Calculated properties

HSE06 predicts that MoRh2Al (110) [P4/mmm, #123] (7.9 Å film) has a work function of 4.66 eV.